r2SCAN run on Au3Ag6Sn2Bi [P3m1] finished: volume = 19.9 Å³ per atom
PBEsol run on Pd3NiSn2Sb6 [R-3] finished: volume = 22.0 Å³ per atom
rVV10 run on C4HP5 [P21/c] finished: volume = 18.2 Å³ per atom
SevenNet-l3i5 (machine-learned potential) run on Ti2PtPdGa2 [P-6m2] finished: volume = 15.5 Å³ per atom
rVV10 run on C₄H₂N₂S₄ [No. 14], at 4.5 gigapascals finished: volume = 12.5 Å³ per atom
BEEF-vdW run on Co₂InNb₂ [No. 127] finished: volume = 15.6 Å³ per atom
MEAM (force field) run on D03-ordered AlFe₃, uniaxial strain ∥ [110]: +1.5% finished: volume = 12.0 Å³ per atom
SevenNet-0 (machine-learned potential) run on BaF₆Rh [No. 166] finished: volume = 15.2 Å³ per atom